Crystal & Space group & System & Functional & Calculated widest gap in the density of states around E_F [eV] & Calculated gap between the highest occupied and lowest unoccupied levels [eV] \\
\hline
ScGaO3 & #194 & neutral Sc on the Ga site, cell size N_atoms = 30 & hybrid DFT (HSE06) & 4.069 & 4.069 \\